Calculated properties

We ran r2SCAN meta-GGA on Na$_{4}$MgCr$_{3}$O$_{12}$ [I$\bar{4}$, No. 82] (temperature: 300) and found that its highest principal lattice thermal conductivity (LTC) at 300 K from an r2SCAN phonon BTE calculation is 1.01 W/(m·K), its isotropic average of the lattice thermal conductivity tensor at 300 K without isotopic disorder (phonon Boltzmann equation, r2SCAN meta-GGA) is 0.89 W/(m·K), its proportion of heat-carrying phonon scattering due to four-phonon interactions in an r2SCAN BTE calculation at 300 K is 36 % and its phonon mean free path at 50% cumulative lattice thermal conductivity at 300 K (BTE, r2SCAN) is 3.6 nm.
We ran r2SCAN meta-GGA on Ga2UO6 [P-31m] (temperature: 300) and found that its highest principal lattice thermal conductivity (LTC) at 300 K from an r2SCAN phonon BTE calculation is 14.29 W/(m·K), its lattice thermal conductivity along the least conductive direction at 300 K (BTE, r2SCAN) is 12.76 W/(m·K), its max-to-min anisotropy ratio of the phonon thermal conductivity at 300 K from r²SCAN BTE calculations is 1.12, its isotropic average of the lattice thermal conductivity tensor at 300 K without isotopic disorder (phonon Boltzmann equation, r2SCAN meta-GGA) is 13.30 W/(m·K), its average frequency-normalised phonon linewidth at 300 K (Boltzmann transport, r2SCAN) is 2.0 % and its relative coherence contribution to the lattice thermal conductivity at 300 K (BTE, r2SCAN) is 4 %.
When CaY$_{2}$CBr$_{4}$ [P$\bar{3}$m1, No. 164] (temperature: 300) is calculated with r2SCAN+rVV10, the highest principal lattice thermal conductivity (LTC) at 300 K from an r2SCAN phonon BTE calculation is 5.01 W/(m·K), the isotropic average of the lattice thermal conductivity tensor at 300 K without isotopic disorder (phonon Boltzmann equation, r2SCAN meta-GGA) is 3.55 W/(m·K), the proportion of heat-carrying phonon scattering due to four-phonon interactions in an r2SCAN BTE calculation at 300 K is 8 % and the phonon mean free path at 50% cumulative lattice thermal conductivity at 300 K (BTE, r2SCAN) is 19.9 nm.
We ran r2SCAN meta-GGA on NaTa(BO$_{3}$)$_{2}$ [R$\bar{3}$c, No. 167] (temperature: 300) and found that its highest principal lattice thermal conductivity (LTC) at 300 K from an r2SCAN phonon BTE calculation is 7.05 W/(m·K), its isotropic average of the lattice thermal conductivity tensor at 300 K without isotopic disorder (phonon Boltzmann equation, r2SCAN meta-GGA) is 5.48 W/(m·K), its proportion of heat-carrying phonon scattering due to four-phonon interactions in an r2SCAN BTE calculation at 300 K is 12 %, its phonon mean free path at 50% cumulative lattice thermal conductivity at 300 K (BTE, r2SCAN) is 26.5 nm, its phononic thermal conductivity κ$_{ph}$ parallel to the crystallographic a axis at 300 K from the BTE at the r2SCAN level is 7.05 W/(m·K) and its r2SCAN lattice thermal conductivity κ$_{L}$ in the b direction at 300 K from the phonon Boltzmann equation is 7.05 W/(m·K).
When MoPN [P6$_{3}$mc, No. 186] (temperature: 300) is calculated with r2SCAN meta-GGA, the highest principal lattice thermal conductivity (LTC) at 300 K from an r2SCAN phonon BTE calculation is 88.82 W/(m·K), the isotropic average of the lattice thermal conductivity tensor at 300 K without isotopic disorder (phonon Boltzmann equation, r2SCAN meta-GGA) is 93.04 W/(m·K), the proportion of heat-carrying phonon scattering due to four-phonon interactions in an r2SCAN BTE calculation at 300 K is 1 % and the phonon mean free path at 50% cumulative lattice thermal conductivity at 300 K (BTE, r2SCAN) is 124.6 nm.
We ran r2SCAN meta-GGA on alpha-quartz SiO2 [P3221] (temperature: 300) and found that its highest principal lattice thermal conductivity (LTC) at 300 K from an r2SCAN phonon BTE calculation is 8.88 W/(m·K), its lattice thermal conductivity along the least conductive direction at 300 K (BTE, r2SCAN) is 4.82 W/(m·K), its max-to-min anisotropy ratio of the phonon thermal conductivity at 300 K from r²SCAN BTE calculations is 1.84, its isotropic average of the lattice thermal conductivity tensor at 300 K without isotopic disorder (phonon Boltzmann equation, r2SCAN meta-GGA) is 6.20 W/(m·K), its mode-averaged phonon linewidth normalized by frequency at 300 K with the r2SCAN meta-GGA is 1.8 % and its relative coherence contribution to the lattice thermal conductivity at 300 K (BTE, r2SCAN) is 6 %.
We ran r2SCAN meta-GGA on lithium monophosphide [P2$_{1}$/c, No. 14] (temperature: 300) and found that its highest principal lattice thermal conductivity (LTC) at 300 K from an r2SCAN phonon BTE calculation is 2.98 W/(m·K), its isotropic average of the lattice thermal conductivity tensor at 300 K without isotopic disorder (phonon Boltzmann equation, r2SCAN meta-GGA) is 2.11 W/(m·K), its proportion of heat-carrying phonon scattering due to four-phonon interactions in an r2SCAN BTE calculation at 300 K is 10 % and its phonon mean free path at 50% cumulative lattice thermal conductivity at 300 K (BTE, r2SCAN) is 12.5 nm.
When neodymium tantalate [P2$_{1}$/c, No. 14] (temperature: 300) is calculated with r2SCAN meta-GGA, the highest principal lattice thermal conductivity (LTC) at 300 K from an r2SCAN phonon BTE calculation is 3.95 W/(m·K), the isotropic average of the lattice thermal conductivity tensor at 300 K without isotopic disorder (phonon Boltzmann equation, r2SCAN meta-GGA) is 3.08 W/(m·K), the proportion of heat-carrying phonon scattering due to four-phonon interactions in an r2SCAN BTE calculation at 300 K is 11 % and the phonon mean free path at 50% cumulative lattice thermal conductivity at 300 K (BTE, r2SCAN) is 9.9 nm.
We ran r2SCAN meta-GGA on arsenopyrite (iron arsenic sulfide) (temperature: 300, grain: 50) and found that its highest principal lattice thermal conductivity (LTC) at 300 K from an r2SCAN phonon BTE calculation is 32.22 W/(m·K), its lattice thermal conductivity along the least conductive direction at 300 K (BTE, r2SCAN) is 28.84 W/(m·K), its max-to-min anisotropy ratio of the phonon thermal conductivity at 300 K from r²SCAN BTE calculations is 1.12, its isotropic average of the lattice thermal conductivity tensor at 300 K without isotopic disorder (phonon Boltzmann equation, r2SCAN meta-GGA) is 30.74 W/(m·K), its average frequency-normalised phonon linewidth at 300 K (Boltzmann transport, r2SCAN) is 0.2 % and its phonon mean free path at 50% cumulative lattice thermal conductivity at 300 K (BTE, r2SCAN) is 89.1 nm.
We ran r2SCAN meta-GGA on lanthanum niobate [P2$_{1}$/c, No. 14] (temperature: 300) and found that its highest principal lattice thermal conductivity (LTC) at 300 K from an r2SCAN phonon BTE calculation is 3.62 W/(m·K), its isotropic average of the lattice thermal conductivity tensor at 300 K without isotopic disorder (phonon Boltzmann equation, r2SCAN meta-GGA) is 3.00 W/(m·K), its proportion of heat-carrying phonon scattering due to four-phonon interactions in an r2SCAN BTE calculation at 300 K is 5 % and its phonon mean free path at 50% cumulative lattice thermal conductivity at 300 K (BTE, r2SCAN) is 16.4 nm.
When zinc cyanamide [Cmc2$_{1}$, No. 36] (temperature: 300) is calculated with r2SCAN meta-GGA, the highest principal lattice thermal conductivity (LTC) at 300 K from an r2SCAN phonon BTE calculation is 14.69 W/(m·K), the r2SCAN phonon thermal conductivity κ$_{ph}$ in the direction of poorest heat conduction at 300 K is 9.74 W/(m·K), the κ$_{ph}$ anisotropy (most conductive over least conductive direction) at T = 300 K in r2SCAN is 1.5, the isotropic average of the lattice thermal conductivity tensor at 300 K without isotopic disorder (phonon Boltzmann equation, r2SCAN meta-GGA) is 12.47 W/(m·K), the average frequency-normalised phonon linewidth at 300 K (Boltzmann transport, r2SCAN) is 1.8 % and the relative coherence contribution to the lattice thermal conductivity at 300 K (BTE, r2SCAN) is 1 %.
We ran r2SCAN meta-GGA on LAO [Imma, No. 74] (temperature: 300, grain: 20) and found that its highest principal lattice thermal conductivity (LTC) at 300 K from an r2SCAN phonon BTE calculation is 11.22 W/(m·K), its isotropic average of the lattice thermal conductivity tensor at 300 K without isotopic disorder (phonon Boltzmann equation, r2SCAN meta-GGA) is 10.65 W/(m·K), its proportion of heat-carrying phonon scattering due to four-phonon interactions in an r2SCAN BTE calculation at 300 K is 9 % and its phonon mean free path at 50% cumulative lattice thermal conductivity at 300 K (BTE, r2SCAN) is 4.6 nm.
When rhombohedral LaGaO3 [R-3c] (temperature: 300, grain: 20) is calculated with r2SCAN meta-GGA, the highest principal lattice thermal conductivity (LTC) at 300 K from an r2SCAN phonon BTE calculation is 4.09 W/(m·K), the isotropic average of the lattice thermal conductivity tensor at 300 K without isotopic disorder (phonon Boltzmann equation, r2SCAN meta-GGA) is 3.51 W/(m·K), the proportion of heat-carrying phonon scattering due to four-phonon interactions in an r2SCAN BTE calculation at 300 K is 17 % and the phonon mean free path at 50% cumulative lattice thermal conductivity at 300 K (BTE, r2SCAN) is 3.0 nm.
We ran r2SCAN+rVV10 on NdY2O3Br3 [P4/nmm] (temperature: 300) and found that its highest principal lattice thermal conductivity (LTC) at 300 K from an r2SCAN phonon BTE calculation is 6.96 W/(m·K), its isotropic average of the lattice thermal conductivity tensor at 300 K without isotopic disorder (phonon Boltzmann equation, r2SCAN meta-GGA) is 4.90 W/(m·K), its proportion of heat-carrying phonon scattering due to four-phonon interactions in an r2SCAN BTE calculation at 300 K is 10 % and its phonon mean free path at 50% cumulative lattice thermal conductivity at 300 K (BTE, r2SCAN) is 9.1 nm.
When RaB$_{2}$S$_{4}$ [I4, No. 79] (temperature: 300) is calculated with r2SCAN+rVV10, the highest principal lattice thermal conductivity (LTC) at 300 K from an r2SCAN phonon BTE calculation is 15.67 W/(m·K), the κ$_{lat}$ along the lowest-conductivity axis (T = 300 K, r2SCAN+rVV10) is 1.92 W/(m·K), the lattice thermal conductivity anisotropy κ$_{max}$/κ$_{min}$ at 300 K (dispersion-corrected r2SCAN) is 8.2, the isotropic average of the lattice thermal conductivity tensor at 300 K without isotopic disorder (phonon Boltzmann equation, r2SCAN meta-GGA) is 6.67 W/(m·K), the mean phonon Γ/ω (r2SCAN+vdW, 300 K) is 1.7 % and the relative coherence contribution to the lattice thermal conductivity at 300 K (BTE, r2SCAN) is 3 %.
We ran r2SCAN meta-GGA on La$_{2}$O(CN$_{2}$)$_{2}$ [C2/c, No. 15] (temperature: 300) and found that its highest principal lattice thermal conductivity (LTC) at 300 K from an r2SCAN phonon BTE calculation is 3.62 W/(m·K), its isotropic average of the lattice thermal conductivity tensor at 300 K without isotopic disorder (phonon Boltzmann equation, r2SCAN meta-GGA) is 3.33 W/(m·K), its proportion of heat-carrying phonon scattering due to four-phonon interactions in an r2SCAN BTE calculation at 300 K is 9 % and its phonon mean free path at 50% cumulative lattice thermal conductivity at 300 K (BTE, r2SCAN) is 29.8 nm.
When alpha-cadmium chromate (temperature: 300) is calculated with r2SCAN meta-GGA, the highest principal lattice thermal conductivity (LTC) at 300 K from an r2SCAN phonon BTE calculation is 5.20 W/(m·K), the r2SCAN phonon thermal conductivity κ$_{ph}$ in the direction of poorest heat conduction at 300 K is 2.68 W/(m·K), the κ$_{ph}$ anisotropy (most conductive over least conductive direction) at T = 300 K in r2SCAN is 1.9, the isotropic average of the lattice thermal conductivity tensor at 300 K without isotopic disorder (phonon Boltzmann equation, r2SCAN meta-GGA) is 3.78 W/(m·K), the mode-averaged phonon linewidth normalized by frequency at 300 K with the r2SCAN meta-GGA is 3.3 % and the relative coherence contribution to the lattice thermal conductivity at 300 K (BTE, r2SCAN) is 6 %.
When ordered K$_{2.5}$Na$_{2.5}$TlO$_{4}$ [Pmc2$_{1}$, No. 26] (temperature: 300) is calculated with r2SCAN meta-GGA, the highest principal lattice thermal conductivity (LTC) at 300 K from an r2SCAN phonon BTE calculation is 1.01 W/(m·K), the isotropic average of the lattice thermal conductivity tensor at 300 K without isotopic disorder (phonon Boltzmann equation, r2SCAN meta-GGA) is 0.84 W/(m·K), the proportion of heat-carrying phonon scattering due to four-phonon interactions in an r2SCAN BTE calculation at 300 K is 15 % and the phonon mean free path at 50% cumulative lattice thermal conductivity at 300 K (BTE, r2SCAN) is 7.7 nm.
When lithium platinate [C2/m, No. 12] (temperature: 300, grain: 20) is calculated with r2SCAN meta-GGA, the highest principal lattice thermal conductivity (LTC) at 300 K from an r2SCAN phonon BTE calculation is 4.81 W/(m·K), the isotropic average of the lattice thermal conductivity tensor at 300 K without isotopic disorder (phonon Boltzmann equation, r2SCAN meta-GGA) is 4.19 W/(m·K), the proportion of heat-carrying phonon scattering due to four-phonon interactions in an r2SCAN BTE calculation at 300 K is 20 % and the phonon mean free path at 50% cumulative lattice thermal conductivity at 300 K (BTE, r2SCAN) is 18.5 nm.
We ran r2SCAN meta-GGA on BaGa2O4 [Ama2] (temperature: 300) and found that its highest principal lattice thermal conductivity (LTC) at 300 K from an r2SCAN phonon BTE calculation is 1.35 W/(m·K), its lattice thermal conductivity along the least conductive direction at 300 K (BTE, r2SCAN) is 1.02 W/(m·K), its max-to-min anisotropy ratio of the phonon thermal conductivity at 300 K from r²SCAN BTE calculations is 1.33, its isotropic average of the lattice thermal conductivity tensor at 300 K without isotopic disorder (phonon Boltzmann equation, r2SCAN meta-GGA) is 1.21 W/(m·K), its mode-averaged phonon linewidth normalized by frequency at 300 K with the r2SCAN meta-GGA is 6.4 % and its wave-like tunneling fraction of the lattice thermal conductivity at 300 K calculated with r2SCAN is 36 %.
When Ti$_{2}$WS$_{8}$ [Pm, No. 6] (temperature: 300) is calculated with r2SCAN+rVV10, the highest principal lattice thermal conductivity (LTC) at 300 K from an r2SCAN phonon BTE calculation is 19.50 W/(m·K), the isotropic average of the lattice thermal conductivity tensor at 300 K without isotopic disorder (phonon Boltzmann equation, r2SCAN meta-GGA) is 12.30 W/(m·K), the proportion of heat-carrying phonon scattering due to four-phonon interactions in an r2SCAN BTE calculation at 300 K is 12 % and the phonon mean free path at 50% cumulative lattice thermal conductivity at 300 K (BTE, r2SCAN) is 76.9 nm.
When dysprosium pyrogermanate [P2$_{1}$/c, No. 14] (temperature: 300) is calculated with r2SCAN meta-GGA, the highest principal lattice thermal conductivity (LTC) at 300 K from an r2SCAN phonon BTE calculation is 2.49 W/(m·K), the isotropic average of the lattice thermal conductivity tensor at 300 K without isotopic disorder (phonon Boltzmann equation, r2SCAN meta-GGA) is 2.14 W/(m·K), the proportion of heat-carrying phonon scattering due to four-phonon interactions in an r2SCAN BTE calculation at 300 K is 11 % and the phonon mean free path at 50% cumulative lattice thermal conductivity at 300 K (BTE, r2SCAN) is 12.5 nm.
When MgNb$_{2}$O$_{4}$ [Pnnm, No. 58] (temperature: 300) is calculated with r2SCAN meta-GGA, the highest principal lattice thermal conductivity (LTC) at 300 K from an r2SCAN phonon BTE calculation is 44.68 W/(m·K), the r2SCAN phonon thermal conductivity κ$_{ph}$ in the direction of poorest heat conduction at 300 K is 10.13 W/(m·K), the κ$_{ph}$ anisotropy (most conductive over least conductive direction) at T = 300 K in r2SCAN is 4.4, the isotropic average of the lattice thermal conductivity tensor at 300 K without isotopic disorder (phonon Boltzmann equation, r2SCAN meta-GGA) is 29.96 W/(m·K), the mode-averaged phonon linewidth normalized by frequency at 300 K with the r2SCAN meta-GGA is 0.6 % and the relative coherence contribution to the lattice thermal conductivity at 300 K (BTE, r2SCAN) is 1 %.
When SnO2 [C2/m] (temperature: 300) is calculated with r2SCAN meta-GGA, the highest principal lattice thermal conductivity (LTC) at 300 K from an r2SCAN phonon BTE calculation is 48.07 W/(m·K), the r2SCAN phonon thermal conductivity κ$_{ph}$ in the direction of poorest heat conduction at 300 K is 15.38 W/(m·K), the κ$_{ph}$ anisotropy (most conductive over least conductive direction) at T = 300 K in r2SCAN is 3.1, the isotropic average of the lattice thermal conductivity tensor at 300 K without isotopic disorder (phonon Boltzmann equation, r2SCAN meta-GGA) is 29.11 W/(m·K), the mode-averaged phonon linewidth normalized by frequency at 300 K with the r2SCAN meta-GGA is 0.8 % and the relative coherence contribution to the lattice thermal conductivity at 300 K (BTE, r2SCAN) is 1 %.